DFT results

Compound; Symmetry; System; Method; Work function [eV]
Ti2CN (110) surface; P4/mmm; 8.6 Å film; DFT-PBE; 3.61
WNbSi4; I41/amd; (001) surface, 4.0 Å film; DFT-PBE; 4.39